crystal, space group, method, result
BaAu9In2, R-3m, r²SCAN, Ba 5d partial density of states at the Fermi level per eV per Ba atom 0.39; Au 5d partial density of states at the Fermi level per eV per Au atom 0.090; In 5s partial density of states at the Fermi level per eV per In atom 0.16; In 5p partial density of states at the Fermi level per eV per In atom 0.48
RbAuI6, "P-1, no. 2", r²SCAN+rVV10 shifted to the HSE06 gap, principal refractive index at 589 nm (10° from b) 3.14; principal refractive index at 589 nm (axis inclined 36° to c) 4.11; refractive index for 589 nm light polarised at an angle of 51° to the a-axis 3.86
Sr2PdZn3, "Fmmm, no. 69", r²SCAN, mean atoms-in-molecules (AIM) charge on Sr 1.36 e; mean atoms-in-molecules (AIM) charge on Pd -1.19 e; mean atoms-in-molecules (AIM) charge on Zn -0.51 e
Na3RaAs2, Immm, r²SCAN + SOC, spin-splitting energy ΔE (VB) 0.00 meV; valence-band spin-splitting coefficient α 0.00 eV Å; magnitude of the conduction-band spin splitting 0.00 meV; conduction-band spin-splitting constant α 0.00 eV Å
CaMg3Zn, P21/m, r²SCAN, C46 -2.0 GPa
Y2ScZrP4, "P2/m, no. 10", r²SCAN, Y 4d partial density of states at the Fermi level per eV per Y atom 0.23; Sc 3d partial density of states at the Fermi level per eV per Sc atom 0.25; Zr 4d partial density of states at the Fermi level per eV per Zr atom 0.50; P 3p partial density of states at the Fermi level per eV per P atom 0.080
UPu6O12, R-3, r²SCAN, saturation magnetization 1.21 T; spin polarization at the Fermi level 100 %
TlCdO(PO4), "C2/c, no. 15", r²SCAN + SOC, r²SCAN energy gap with spin-orbit interaction 1.69 eV
C11H13NO4, "P-1, no. 2", r²SCAN+rVV10, first-neighbor distance r(H–N) 1.02 Å; first-neighbor distance r(C–H) 1.08 Å; first-neighbor distance r(C–O) 1.22 Å; first-neighbor distance r(C–N) 1.36 Å; smallest carbon–carbon separation d_min 1.38 Å
ZnTi2O2(PO4)2, Fdd2, r²SCAN, atomic volume 11.8 Å³/atom
MoCrIr6, "P4/mmm, no. 123", r²SCAN, Mo 4d partial density of states at the Fermi level per eV per Mo atom 0.45; Cr 3d partial density of states at the Fermi level per eV per Cr atom 0.95; Ir 5d partial density of states at the Fermi level per eV per Ir atom 0.49
Y2CoZn, "P4/mmm, no. 123", r²SCAN, ΔHf -0.26 eV per atom